Simulation summary

fluorite CoSi2(110) under a thin melt-quenched Al2O3 layer, layer of 50 atoms per nm², mean of 2 samples, 120 Å² surface cell by DFT (r2SCAN) (remark: a learned potential made the layer; the bare face reconstructs in this cell) -> d(Co–Al), mean over bonds between added atoms and substrate 2.66 Å, d(Co–O), mean over bonds between added atoms and substrate 2.14 Å, d(Si–Al), mean over bonds between added atoms and substrate 2.64 Å, d(Si–O), mean over bonds between added atoms and substrate 1.73 Å